DFT results

KTaO3 (space group Pm-3m, no. 221), cubic perovskite structure, in tension along [110], other stresses relaxed | RPBE (remark: the same calculation in r2SCAN missed its lab check; in r2SCAN an instability sets in before the peak) | ideal tensile strength (first maximum of the true stress): 50.9 GPa
CoFe (space group Pm-3m, no. 221), in tension along [100], other stresses relaxed | DFT-r2SCAN (remark: the same calculation in PBEsol missed its lab check; the functionals may not fail in the same way) | ideal tensile strength (first maximum of the true stress): 22.9 GPa
fcc Cu bicrystal with substitutional Ta at its Σ5 (310)[001] symmetric tilt boundary, one Ta atom per 0.20 nm² of boundary, pulled along its normal at 0 K with the lateral lattice held, 40-site bicrystal 3.6 Å across at its narrowest with boundaries 12 Å apart | DFT-PBEsol (remark: not checked against measurements; usually a few % past an instability) | ideal tensile strength (maximum normal stress): 23.4 GPa
TiAl3 (space group I4/mmm, no. 139), D022 structure, in tension along [100], other stresses relaxed | DFT-r2SCAN (remark: this method missed its lab check) | ideal tensile strength (first maximum of the true stress): 17.8 GPa | ideal strength to Young's modulus ratio: 0.107
Ru (space group P63/mmc), ordered alloy with Se on 1 of 16 Ru sites, neutral Ru15Se cell of symmetry Pm, in tension along [0001], other stresses relaxed | DFT-PBEsol (remark: not checked against measurements; the cell distorts with no load, and only one orientation of that was followed; earlier instabilities weren't tested; the pure host has one before its peak) | ideal tensile strength (first maximum of the true stress): 31.6 GPa | nominal tensile strain at the stress maximum: 10.8 % | change in ideal tensile strength relative to the pure host: -33.6 %